Calculated properties

tetragonal GaCu3Mn6 [P4mm, no. 99]
functional: r²SCAN
magnetic moment per atom: 0.01 Bohr magnetons per atom